We ran DFT (PBEsol) on NaPSn (space group R3m) and found that its harmonic average of the effective mass of holes over crystal directions is 0.477 m0, its G_VRH is 13.35 GPa, its Young's modulus (Voigt–Reuss–Hill average) is 35.22 GPa, its elastic constant C11 is 81.33 GPa and its elastic constant C12 is 20.10 GPa.
We ran DFT (r2SCAN) on K3AuO2 (space group Ibam) (remark: doubtful) and found that its harmonic average of the effective mass of holes over crystal directions is 6.795 m0.
We ran EV93 on AlIn₂O₆Sc (space group R3̄) and found that its harmonic average of the effective mass of holes over crystal directions is 2.279 m0.
We ran DFT (r2SCAN) on BrILi₄O (space group I4mm) and found that its harmonic average of the effective mass of holes over crystal directions is 2.460 m0.
When LaInF6 (space group Fm-3m) is calculated with DFT (r2SCAN) (remark: doubtful), the harmonic average of the effective mass of holes over crystal directions is 1.396 m0.
When Ba₃OS₂Se₂Si (space group Cm) is calculated with AK13 (remark: doubtful), the harmonic average of the effective mass of holes over crystal directions is 1.312 m0.
We ran TASK on Ag₂HfI₆ (space group R3̄) and found that its harmonic average of the effective mass of holes over crystal directions is 0.937 m0.
When ordered Ba₀.₇₅Ca₀.₂₅Se (space group Cmmm) is calculated with DFT (r2SCAN), the harmonic average of the effective mass of holes over crystal directions is 0.499 m0.
When BrClH₄O₂V (space group Cm) is calculated with hybrid DFT (HSE06) (remark: not the ground state), the harmonic average of the effective mass of holes over crystal directions is 3.078 m0, the ω_max(Γ) of the simulation cell is 3717 cm-1 and the highest spin magnetic moment among all atomic sites is 2.433 μB.
When Ag₂GeTe₄Zn (space group I4̄) is calculated with DFT (r2SCAN), the harmonic average of the effective mass of holes over crystal directions is 0.129 m0.
When CdSeTe₂Zn₂ (space group I4̄m2) is calculated with DFT (r2SCAN), the harmonic average of the effective mass of holes over crystal directions is 0.231 m0.
We ran DFT (PBEsol) on ordered Sr₀.₅Ca₀.₅PdO₃ (space group Amm2) (remark: doubtful) and found that its harmonic average of the effective mass of holes over crystal directions is 2.166 m0.
We ran r²SCAN+D3(BJ)-ATM on ordered RbLiMg₀.₅Zn₀.₅Se₂ (space group C222) (remark: doubtful) and found that its harmonic average of the effective mass of holes over crystal directions is 1.105 m0.
When Ba₂H₄Pt (space group I4/mmm) is calculated with DFT (r2SCAN) (remark: doubtful), the harmonic average of the effective mass of holes over crystal directions is 1.163 m0.
We ran MN15-L on CaGaNbOs (space group F4̄3m) (remark: doubtful) and found that its harmonic average of the effective mass of holes over crystal directions is 0.770 m0.
We ran hybrid DFT (HSE06) on AgBHg₂S₄ (space group I4̄) (remark: doubtful) and found that its harmonic average of the effective mass of holes over crystal directions is 0.327 m0.